Calculated properties

With GGA-PBEsol, we obtain for epsilon-HFeO₂ a magnetic moment per atom of 0.25 μB per atom.
As measured, MnRhSb (F-43m) has a saturation moment per atom of 1.21 μB (C1_b half-Heusler). Calculations on MnRhSb in F-43m with HSE yield a magnetic moment per atom of 1.33 μB per atom.